Calculated properties

crystal & symmetry & method & crystallographic density D$_x$ [g/cm³] & decomposition energy (negative if stable) [meV/atom] & atomization energy per atom [eV/atom] \\
\hline
tetragonal K$_2$HgGeTe$_4$ & No. 121 & r²SCAN & 5.26 & -10 & 2.53 \\
tetragonal AgCd$_2$GaTe$_4$ & No. 121 & r2SCAN+rVV10 & 5.85 & 5 & 2.75 \\